When Tl<sub>2</sub>Ac<sub>2</sub>HfS<sub>6</sub> (space group C2/m) is calculated with r2SCAN, the r2SCAN band gap before spin-orbit correction is 1.94 eV.

When FeCoNi2 (space group I4/mmm) is calculated with r2SCAN, the avg. Bader vol. (Fe) is 10.2 Å^3, the avg. Bader vol. (Co) is 10.8 Å^3 and the avg. Bader vol. (Ni) is 11.2 Å^3.

We ran r2SCAN+rVV10 on RbKEu<sub>2</sub>Bi<sub>2</sub> (space group P4mm) and found that its band center ε_4f − E<sub>VBM</sub> of occupied Eu states is -0.09 eV, its 6s-projected electron count per Bi site in the occupied bands is 1.6, its band center ε_6s − E<sub>VBM</sub> of occupied Bi states is -10.19 eV, its 6p-projected electron count per Bi site in the occupied bands is 4.1 and its band center ε_6p − E<sub>VBM</sub> of occupied Bi states is -1.60 eV.

We ran HSE06 with spin–orbit coupling on Ag<sub>3</sub>SbSe<sub>4</sub> (space group I-42m) and found that its m<sub>e</sub>* is 0.09 m_e.

When CH<sub>6</sub>MnN<sub>10</sub> (space group P2<sub>1</sub>/c) is calculated with r2SCAN+rVV10, the a-axis hole mass m<sub>h</sub>,a is 2.6 m_e, the hole effective mass perpendicular to the ab plane is 34 m_e and the hole effective mass along the b axis is 44 m_e.

We ran r2SCAN on Pu<sub>2</sub>O<sub>2</sub>(CN<sub>2</sub>) (space group P-3m1) and found that its mean atomic volume is 15.3 Å³/atom.

When rhombohedral K4Y3USe8 (space group R-3m, no. 166) is calculated with r2SCAN+rVV10, the effective density of states in the valence band at 300 K is 8.7e+19 cm^-3, the VB1–VB2 splitting in the spin channel of the VBM is 0.00 eV and the absolute VBM↑–VBM↓ separation is 2.07 eV.

When CuTa<sub>4</sub>Te<sub>4</sub>Se<sub>4</sub> (space group F-43m) is calculated with r2SCAN, the shear modulus of elasticity is 17.9 GPa, the elastic modulus is 49.3 GPa, the Poisson's ratio ν is 0.38, the volumetric mass density is 8.38 g/cm^3, the bulk modulus −V(∂P/∂V) is 66.6 GPa and the universal anisotropy index A^U is 0.23.

When NaLaSe<sub>2</sub> (space group R-3m) is calculated with r2SCAN+rVV10, the shear modulus of elasticity is 23.5 GPa, the elastic modulus is 58.6 GPa, the Poisson's ratio ν is 0.25, the volumetric mass density is 4.74 g/cm^3, the bulk modulus −V(∂P/∂V) is 36.9 GPa and the universal anisotropy index A^U is 0.41.

When ErFeO<sub>3</sub> (space group Pnma) is calculated with r2SCAN+U, the single-crystal elastic constant C11 is 355 GPa, the single-crystal elastic constant C12 is 152 GPa, the single-crystal elastic constant C13 is 149 GPa, the single-crystal elastic constant C22 is 279 GPa, the single-crystal elastic constant C23 is 128 GPa and the single-crystal elastic constant C33 is 316 GPa.

When C<sub>17</sub>H<sub>23</sub>Cl<sub>2</sub>N<sub>3</sub>O<sub>2</sub>Zn (space group P1) is calculated with r2SCAN+rVV10, the E<sub>f</sub> is -0.24 eV per atom.

When Rb<sub>3</sub>Tl<sub>2</sub>S<sub>4</sub> (space group C2/c) is calculated with r2SCAN+rVV10, the mean atomic volume is 33.1 Å³/atom.

When Mo<sub>2</sub>CuGa<sub>5</sub> (space group Cmmm) is calculated with r2SCAN, the imaginary part of the dielectric constant due to interband transitions at 0.5 eV is 6.3, the imaginary part of the dielectric constant due to interband transitions at 0.75 eV is 9.9, the imaginary part of the dielectric constant due to interband transitions at 1 eV is 10, the imaginary part of the dielectric constant due to interband transitions at 1.25 eV is 11, the imaginary part of the dielectric constant due to interband transitions at 1.5 eV is 12 and the imaginary part of the dielectric constant due to interband transitions at 2 eV is 20.

When NiS6F2 (space group C2/m) is calculated with HSE06, the calculated minimum direct energy gap is 2.94 eV and the calculated band gap including spin-orbit coupling is 2.59 eV.

We ran r2SCAN on CaRh3O4 (space group Pm-3n) and found that its imaginary part of the dielectric constant due to interband transitions at 3 eV is 7.5 and its imaginary part of the dielectric constant due to interband transitions at 5 eV is 4.9.

We ran r2SCAN on Sr<sub>2</sub>Mg<sub>3</sub>Au<sub>2</sub> (space group C2/m) and found that its E<sub>f</sub> is -0.54 eV per atom.